We ran r2SCAN on the (10-10) surface of wurtzite AlN in P63mc (8.1 Å film) (remark: doubtful: it includes the strain energy of another functional's geometry) and found that its surface formation energy is 2.35 J m-2. We ran PBE on KYC4(0 1 0) in #12 (7.7 Å film) and found that its surface formation energy is 0.53 J m-2. When Mn3Pt(10-10) in #194 (8.9 Å film) is calculated with r2SCAN (remark: doubtful), the surface formation energy is 2.71 J m-2. We ran r2SCAN on the (10-10) surface of RuNi in R-3m (6.0 Å film) (remark: doubtful: it includes the strain energy of another functional's geometry) and found that its surface formation energy is 2.74 J m-2. When InGaAsSb(11-20) in #160 (4.3 Å film) is calculated with PET-OMAD-S (machine-learned potential), the surface formation energy is 0.36 J m-2. When MoCrSi2(0 0 1) in #4 (9.4 Å film) is calculated with LDA (remark: doubtful: it includes the strain energy of another functional's geometry), the surface formation energy is 2.60 J m-2. When the (11-20) surface of InGa2Al2Sb5 in R3m (8.9 Å film) is calculated with LDA (remark: doubtful: it includes the strain energy of another functional's geometry), the surface formation energy is 0.60 J m-2. When CuPt-ordered InP0.5As0.5(11-20) (4.2 Å film) is calculated with PET-MAD-S 1.6 (machine-learned potential), the surface formation energy is 0.53 J m-2. We ran PBE on TaNb2P3(11-20) in #187 (8.3 Å film) and found that its surface formation energy is 2.38 J m-2. We ran PBEsol on NiCoO2(11-20) in #166 (4.2 Å film) and found that its surface formation energy is 1.53 J m-2. We ran MEAM (force field) on Ti(1 1 0) in #225 (7.2 Å film) and found that its surface formation energy is 2.27 J m-2. Experiment gives Ti (P63/mmc) a mean surface energy of 1.7 J/m². We ran SevenNet-l3i5 (machine-learned potential) on the (110) surface of zircon-type ScPO4 in I41/amd (4.7 Å film) and found that its surface formation energy is 0.76 J m-2. We ran MACE-MPA-0 (machine-learned potential) on the (10-10) surface of hcp Hf in P63/mmc (16.6 Å film) and found that its surface formation energy is 1.83 J m-2. When Te5Se(1 0 0) in #3 (5.8 Å film) is calculated with PBE, the surface formation energy is 0.32 J m-2. When NiAs-type ScTe(10-10) (7.0 Å film) is calculated with MACE-MPA-0 (machine-learned potential), the surface formation energy is 0.55 J m-2. We ran optB88-vdW on ordered In0.8Ga0.2P(1 0 0) in #44 (8.2 Å film) (remark: doubtful: it includes the strain energy of another functional's geometry) and found that its surface formation energy is 0.78 J m-2.